{"formula": "Ir₆NbTa", "sg": "P3̄m1", "case": "2/2 superlattice", "xc": "PBEsol+DMFT", "largest persistent d-electron local moment in the paramagnet [μ_B]": 0.000, "maximum instantaneous local moment of a d shell [μ_B]": 1.700, "quasiparticle mass renormalization": 1.004}
{"formula": "ZnCdCa₂Se₂S₂", "sg": "Pmm2", "case": "1/1 superlattice", "xc": "WC", "remark": "doubtful: it includes the strain energy of another functional's geometry", "E_form [eV/atom]": -1.18}